First-principles data

formula, system, functional, result
the second intermediate in the aqueous cleavage of the In-O bond of In(OH)2(H2O)-OIn(OH)2(H2O) (a cluster model of In2O3) by oxalic acid, "3 further explicit waters, etchant at 1 mol/L, a path on which the metal first binds the new group; at this point: with the bond whole and a new group other than water on the metal", B3LYP-D4/C-PCM, interatomic distance r(In-O) for the bond to the departing group 2.189 angstrom
the first transition state in the aqueous cleavage of the In-O bond of In(OH)2(H2O)-OIn(OH)2(H2O) (a cluster model of In2O3) by H2O2 (keeping its O-O bond), "3 further explicit waters, etchant at 1 mol/L, a path on which the metal first binds the new group; at this point: In-O forms", B3LYP-D4/C-PCM, interatomic distance r(In-O) for the bond to the departing group 2.147 angstrom; absolute value of the imaginary frequency 87 cm-1; In-O distance (forming bond) 3.203 angstrom; angle between the incoming and leaving groups at the reaction center 74 °
"third transition state in the aqueous cleavage of the In-O bond of In(OH)2(H2O)-OSn(OH)3 (a cluster model of an oxide of In, Ga, Zn or Sn, such as IGZO or ITO) by HF2⁻", "3 further explicit waters, etchant at 1 mol/L, a path on which the metal first binds the new group; at this point: In-O breaks", B3LYP-D4/C-PCM, interatomic distance r(In-O) for the bond to the departing group 3.158 angstrom; absolute value of the imaginary frequency 84 cm-1
gaseous In(OEt)3, -, PBE0-D3(BJ), "In-O bond distance, center to ligand 1.979 angstrom; q(In) of the central atom, IAO 1.32 e; Bader partial charge on the In centre 1.82 e"
"second transition state in the aqueous cleavage of the In-O bond of In(OH)2(H2O)-OZn(OH)(H2O)2 (a cluster model of an oxide of In, Ga, Zn or Sn, such as IGZO or ITO) by H2O2 (keeping its O-O bond)", "3 further explicit waters, etchant at 1 mol/L, a path on which the metal first binds the new group; at this point: H transfer", B3LYP-D4/C-PCM, interatomic distance r(In-O) for the bond to the departing group 2.174 angstrom; absolute value of the imaginary frequency 698 cm-1
"second transition state in the aqueous cleavage of the In-O bond of In(OH)2(H2O)-OZn(OH)(H2O)2 (a cluster model of an oxide of In, Ga, Zn or Sn, such as IGZO or ITO) by HF", "3 further explicit waters, etchant at 1 mol/L, a path on which the metal first binds the new group; at this point: 2 H transfers", B3LYP-D4/C-PCM, interatomic distance r(In-O) for the bond to the departing group 2.320 angstrom; absolute value of the imaginary frequency 948 cm-1
first transition state in the aqueous cleavage of the In-O bond of In(OH)2(H2O)-OSi(OH)3 (a cluster model of a silicate of In) by F⁻, "3 further explicit waters, etchant at 1 mol/L, a path on which the metal first binds the new group; at this point: In-F forms", B3LYP-D4/C-PCM, interatomic distance r(In-O) for the bond to the departing group 2.054 angstrom; absolute value of the imaginary frequency 93 cm-1; In-F distance (forming bond) 2.897 angstrom; angle between the incoming and leaving groups at the reaction center 82 °
gaseous InOI⁻, "doublet, anion of: iodooxoindium", ωB97X-D3(BJ), interatomic distance d(In-O) 1.939 angstrom; interatomic distance d(In-I) 2.843 angstrom; ∠I–In–O 121 °
second intermediate in the aqueous cleavage of the In-O bond of [In(OH)3-OSi(OH)3]⁻ (a cluster model of a silicate of In) by H3PO4, "3 further explicit waters, etchant at 1 mol/L, a path on which the metal first binds the new group; at this point: with the bond whole and a new group other than water on the metal", B3LYP-D4/C-PCM, interatomic distance r(In-O) for the bond to the departing group 2.328 angstrom
"second transition state in the aqueous cleavage of the In-O bond of In(OH)2(H2O)-OGa(OH)2(H2O) (a cluster model of an oxide of In, Ga, Zn or Sn, such as IGZO or ITO) by H2O2 (keeping its O-O bond)", "3 further explicit waters, etchant at 1 mol/L, a path on which the metal first binds the new group; at this point: 2 H transfers", B3LYP-D4/C-PCM, interatomic distance r(In-O) for the bond to the departing group 2.183 angstrom; absolute value of the imaginary frequency 1145 cm-1
"first transition state in the aqueous cleavage of the In-O bond of In(OH)2(H2O)-OSn(OH)3 (a cluster model of an oxide of In, Ga, Zn or Sn, such as IGZO or ITO) by HF with H3O⁺", "3 further explicit waters, etchant at 1 mol/L, its parts already together, a path on which the metal first binds the new group; at this point: In-F forms", B3LYP-D4/C-PCM, interatomic distance r(In-O) for the bond to the departing group 2.121 angstrom; absolute value of the imaginary frequency 102 cm-1; In-F distance (forming bond) 2.835 angstrom; angle between the incoming and leaving groups at the reaction center 81 °
"the fourth transition state in the aqueous cleavage of the In-O bond of In(OH)2(H2O)-OZn(OH)(H2O)2 (a cluster model of an oxide of In, Ga, Zn or Sn, such as IGZO or ITO) by HF2⁻", "3 further explicit waters, etchant at 1 mol/L, a path on which the metal first binds the new group; at this point: In-O breaks", B3LYP-D4/C-PCM, interatomic distance r(In-O) for the bond to the departing group 3.272 angstrom; absolute value of the imaginary frequency 101 cm-1